DFT results

According to r2SCAN on HSE06 geometries, a substitutional silicon impurity at the phosphorus site (Si_P) in GaP (gallium monophosphide) (charge 0, spin 1/2, about Cs symmetry, nucleus: P with 4 Ga at 2.35 to 2.38 Å, 3.84 Å from the atom with the most spin) (remark: probably depends on the cell's size; sensitive to the k-mesh; the isotropic part lacks core polarization) has an isotropic ³¹P hyperfine coupling a of 15.8 MHz and an axial ³¹P hyperfine coupling b (A∥ = a + 2b) of 10.7 MHz.

According to HSE06, N on P's site next to a vacancy of In in zinc-blende InP (space group F-43m) (charge -2, spin 1/2, about Cs symmetry, nucleus: P with 4 In at 2.56 to 2.58 Å, 4.04 Å from the atom with the most spin) (remark: the isotropic part lacks core polarization) has an isotropic ³¹P hyperfine coupling a of 33.1 MHz and an axial ³¹P hyperfine coupling b (A∥ = a + 2b) of 14.5 MHz.